DFT results

Formula & Functional & E$_a$ from the adsorbed reactant [eV] \\
\hline
CH$_3$C(CH)CC(CH$_2$)CH$_3$* → CH$_3$C(CH)CC(CH)CH$_3$* + H* on Ru(10$\bar{1}$1) & RPBE//rev-vdW-DF2 & 0.50 \\
the reaction NBN* → BN* + N* on Mo(110) & RPBE//rev-vdW-DF2 & 0.96 \\